AlSi$_3$C$_3$N (space group Pm)
functional: HSE06
calculated minimum direct band gap: 4.29 eV

CsAgZrTe$_3$ (space group Cmcm)
functional: r2SCAN+rVV10
bulk modulus B$_0$: 29 GPa

CuFeO$_3$ (space group R$\bar{3}$), temperature: 300
functional: Boltzmann equation in the hybrid HSE06
remark: without scattering by spins
orientationally averaged κ$_{ph}$ at room temperature from the BTE with HSE06 force constants: 14.81 W/m·K
HSE06 Boltzmann-transport lattice thermal conductivity κ$_l$ along the poorest-conducting direction at room temperature: 14.70 W/m·K
highest-to-lowest directional ratio of lattice thermal conductivity κ$_l$ at room temperature obtained by solving the BTE with HSE06: 1.02

Sr3Ag4Sn4 (space group Immm)
functional: r²SCAN
average volume per atom: 26.3 Å³/atom

Ge$_5$Te$_6$ (space group Pm), temperature: 300
functional: r2SCAN+rVV10
four-phonon (4ph) share of scattering among the phonons responsible for heat transport at room temperature from the Peierls–Boltzmann equation in r2SCAN: 9.0 %
phonon mean free path at 50% cumulative lattice thermal conductivity at room temperature (BTE, r2SCAN): 29.6 nm

Ca$_3$Ge$_2$P$_4$ (space group P2$_1$/c)
functional: r²SCAN
total magnetic moment per atom: 0.00 μ_B/atom

VW2Mo2 (space group C2/m)
functional: r2SCAN, with independent particles
imaginary part of the film's refractive index at 193 nm: 3.21
film refractive index at 193 nm: 1.13
thickness giving an optical density (OD) of 3 at a wavelength of 193 nm: 34 nm

Na2Ca2Ta3O10 (space group I4/mmm), (001) surface
functional: r²SCAN
specific surface energy: 0.50 J/m2

ZnInAsTe (space group R3m)
functional: AMSET without the carriers' screening of phonons (r2SCAN's bands fitted to HSE06's, with spin-orbit coupling)
ratio of POP to total scattering rate for holes in the pristine crystal at T = 600 K: 92 %
p-type power factor anisotropy at 600 K (AMSET, best-axis peak over worst-axis value at the same doping): 1.0
p-type PF_max (AMSET, best axis, 600 K): 21.1 μW/(cm K²)
electrical conductivity σ computed with AMSET for 10¹⁹ cm⁻³ hole doping at 600 K: 78 S/cm
μ$_h$ (p = 10¹⁹ cm⁻³, 600 K, AMSET): 48 cm2/V·s

Na$_2$Cu$_5$Si$_4$O$_{14}$ (space group P$\bar{1}$)
functional: r2SCAN+U
remark: without scattering by spins
κ$_L$ along a at room temperature (BTE, r2SCAN+U): 4.58 W/m·K
κ$_{lat}$,b (300 K, BTE, r²SCAN+U): 3.44 W/m·K
r²SCAN+U Boltzmann transport lattice thermal conductivity κ$_{lat}$ along [001] at room temperature: 4.84 W/m·K
largest principal value of the r2SCAN+U BTE lattice thermal conductivity tensor at room temperature: 7.28 W/m·K
average κ$_L$ at room temperature without isotope scattering (r2SCAN+U, phonon BTE): 5.29 W/m·K

Fe$_5$Pt$_4$ (space group I4/mmm)
functional: r²SCAN
maximum atomic magnetic moment μ$_{max}$: 3.21 μ_B
μ$_{0M}$: 1.59 T
magnitude of the spin polarization at the Fermi level: 55 %
magnetic energy difference ΔE = E$_{other}$ − E$_{FM}$ (lowest-energy other order): 94 meV per magnetic atom

BaAg$_2$GeS$_4$ (space group I222)
functional: r2SCAN+rVV10
calculated band gap: 1.00 eV
expt.: BaAg2GeS4 (tetragonal, I-42m): band gap 2.02 eV

Fe$_9$O$_{10}$ (space group P$\bar{1}$)
functional: HSE06
calculated band gap: 1.79 eV

Pd6Cd2H (space group Fm-3m)
functional: r²SCAN
E$_f$: -0.29 eV per atom

thortveitite-type In$_2$Ge$_2$O$_7$ (space group C2/m)
functional: r2SCANh, of the electrons alone, at long wavelengths
refractive index anisotropy (Δn): 0.055
index of refraction: 1.847

LiEr4Ge4 (space group Pnma), (121) surface
functional: r²SCAN
specific surface energy: 1.19 J/m2

Nb$_3$C$_2$ (space group Fddd)
functional: r2SCAN, from the optical spectrum
Drude plasma frequency: 2.83 eV

MgGeO$_3$ (space group Pbca)
functional: LDA
shear modulus of elasticity: 63 GPa
tensile modulus: 163 GPa

ZrSnO$_3$ (space group R$\bar{3}$)
functional: AMSET without the carriers' screening of phonons (r2SCAN's bands fitted to HSE06's, with spin-orbit coupling)
μ$_h$ (AMSET, 900 K): 7 cm2/V·s
maximum p-type power factor at 900 K from AMSET: 2.4 μW/(cm K²)
p-type Seebeck coefficient S (10¹⁹ cm⁻³, 900 K, AMSET): 335 μV/K
maximum p-type thermoelectric figure of merit at 900 K (assumed κ$_L$): 0.18
AMSET hole mobility along the second-best axis at 900 K: 8 cm2/V·s
1/τ$_{POP}$ (holes, pure crystal, 900 K): 395.2 per ps

Sm$_2$Ge$_2$O$_7$ (space group C2/m)
functional: HSE06
E$_f$: -2.66 eV per atom

Y$_4$ZnGa$_3$ (space group Imm2)
functional: r²SCAN
rms group velocity of electrons at the Fermi energy: 3.44 10⁵ m/s
a-axis plasma frequency: 3.87 eV
unscreened plasma frequency along b: 2.35 eV
ħω_p,c: 1.46 eV

PtSnO4 (space group Cmmm), (010) surface
functional: r²SCAN
specific surface energy: 1.29 J/m2

KBaLaWO$_6$ (space group F$\bar{4}$3m)
functional: HSE06
calculated band gap: 3.98 eV

Li$_2$MgIn$_8$(001) surface (space group P4/mmm)
functional: r²SCAN
specific surface energy: 0.50 J/m2

In$_3$Te$_2$S$_2$ (space group C2/m)
functional: Eliashberg theory (on r2SCAN's linear response, with PBEsol's spin-orbit correction)
intrinsic coherence length ξ$_0$ (r²SCAN, SOC-corrected where applicable): 65 nm
λ × mean-squared phonon energy from r2SCAN (SOC correction included, if any): 146 meV²
ω$_{log}$ (r2SCAN, with any SOC correction): 8.4 meV

ThMn2Ge2 (space group I4/mmm)
functional: r²SCAN
energy width of the hyperbolic regime: 0.00 eV
chroma C*: 4
CIELAB lightness: 76.4
a*: -1
colour coordinate b*: 4
minimum plasma frequency over polarization directions: 1.98 eV

TiMo$_3$Mn$_2$B$_4$ (space group Amm2)
functional: r²SCAN
crystallographic density D$_x$: 7.62 g/cm^3
formation energy with respect to competing phases: 24 meV per atom
E$_{coh}$: 5.85 eV per atom
density of states at the Fermi level: 0.40 per eV per atom

Cu$_2$S (space group P4$_3$2$_1$2)
functional: a fit to the RPA's screening (on r2SCAN's bands)
inverse range of the dielectric screening: 1.37 Å⁻¹

ordered Mg$_{0.25}$Cd$_{0.5}$Zn$_{0.25}$Te (space group I$\bar{4}$)
functional: r2SCAN+rVV10
κ$_L$ along a at room temperature (BTE, r2SCAN): 4.85 W/m·K
lattice thermal conductivity along the b axis at room temperature (BTE, r2SCAN): 4.85 W/m·K
κ$_L$ along c at room temperature (r2SCAN-BTE): 4.43 W/m·K
phonon mean free path at 50% cumulative lattice thermal conductivity at room temperature (BTE, r2SCAN): 199.1 nm
average LTC at room temperature excluding isotope scattering, from r2SCAN Boltzmann transport calculations: 4.77 W/m·K
four-phonon (4ph) share of scattering among the phonons responsible for heat transport at room temperature from the Peierls–Boltzmann equation in r2SCAN: 20.6 %

orthorhombic LiInS$_2$
functional: r2SCAN's bands fitted to HSE06's (with spin-orbit coupling)
HSE06 band gap of the underlying bands, including spin–orbit coupling: 3.30 eV

GaRuO$_4$ (space group P2$_1$/c)
functional: r²SCAN
average volume per atom: 10.3 Å³/atom

Ni$_4$Al$_3$Ge (space group R3)
functional: r²SCAN
second-highest principal plasma energy divided by the highest: 0.96
solar absorptance of a flat surface: 47 %
visible light transmission (VLT) at 10 nm film thickness: 21.8 %
plasmonic FOM (−Re ε/Im ε) at 555 nm: 0.00
R(555 nm): 50 %
absolute reflectance anisotropy between polarizations at 555 nm: 8 points